Computed values

Ni2Si in Pnma, W on Ni's site, the 4c Ni site whose nearest neighbor is Si at 2.32 Å; RPBE (remark: not checked against measurements); formation energy relative to the most stable W site in the extreme Ni-rich limit, where a native defect has zero formation energy: 0.16 eV; formation energy relative to the most stable W site in the extreme Si-rich limit, where a native defect has zero formation energy: 0.00 eV; ΔE_f relative to the most stable W site (midpoint chemical potentials): 0.00 eV